{"compound": "Cd2Mn3O8", "space_group": "C2/m", "system": "(110)-oriented surface, 5.0 Å film", "method": "r2SCAN meta-GGA", "remark": "not the ground state", "largest on-site spin moment [μ_B]": 2.724}
{"compound": "HfTaAu", "space_group": "P4/nmm", "system": "(100)-oriented surface, 5.1 Å film", "method": "optB88-vdW", "theoretical bandgap energy [eV]": 0.0}
{"compound": "Cu2ZnO4", "space_group": "I4_1/amd", "system": "gallium substitutional on zinc (Ga_{Zn}), 1 in 4", "method": "r²SCAN+D3(BJ)", "remark": "not the ground state", "M_tot per cell [μ_B]": 15, "largest on-site spin moment [μ_B]": 1.007}
{"compound": "HfVMn4", "space_group": "F-43m", "system": "neutral hafnium vacancy (Vac_{Hf}), 24-atom cell", "method": "PBEsol+DMFT", "max. long-lived d moment (PM state) [μ_B]": 1.376, "largest instantaneous d-shell moment m_inst [μ_B]": 2.466}
{"compound": "ZrTaAu8", "space_group": "Cmmm", "method": "PET-OMAD-S (machine-learned potential)", "remark": "doubtful: the cell and its end members may not have kept one structure", "ΔE_mix vs. I4/mmm TaAu4 and I4/mmm ZrAu4 [meV atom⁻¹]": 61.87}
{"compound": "Hf3Au2CuAl3", "space_group": "P-62m", "method": "DFT-LDA", "near-Fermi-level density of states (DOS, window half-width ≈ 0.2 eV) [states/eV per atom]": 0.383}
{"compound": "YCu6Ge2", "space_group": "P4/mmm", "system": "neutral Y vacancy, 36-atom cell", "method": "HSE06 hybrid DFT", "near-Fermi-level density of states (DOS, window half-width ≈ 0.4 eV) [states/eV per atom]": 0.254}
{"compound": "KAcSeTe", "space_group": "R3m", "method": "SG4", "remark": "doubtful: it includes the strain energy of another functional's geometry", "formation energy per atom [eV per atom]": -1.6}